## Al1 C2 Nb4 [Cmcm]
r²SCAN results
resistivity times mean free path along worst axis: 30.7 ×10⁻¹⁶ Ω m²